DFT results

| compound | case | functional | remark | molecular E_ads, negative for exothermic adsorption [eV] |
|---|---|---|---|---|
| a-SiO₂ slab with 4.1 surface OH per nm² | dichlorobis(cyclopentadienyl)hafnium adsorbed on a full inhibitor layer of (dimethylamino)trimethylsilane (bound by SiMe3(NMe2) + H* → SiC3H9* + C2H7N; 2.8 per nm²), less one molecule per cell,, supercell area of 1.45 nm² | rev-vdW-DF2//r2SCAN+rVV10 | not checked against measurements; one patch of a glass that a learned potential made; the slab has a lower form | -0.76 |